Ga2S3 (Imm2), Mg on Ga's site by DD-RSH-CAM (remark: further charges may be stable) → transition level above valence band (+1/-1) 0.93 eV, transition level below conduction band (+1/-1) 2.22 eV
rhombohedral NaBa3TaO6 (R-3c, no. 167), potassium dopant on a barium site (K_Ba) by HSE06 hybrid DFT → transition level above valence band (+1/-1) 0.79 eV, transition level below conduction band (+1/-1) 4.13 eV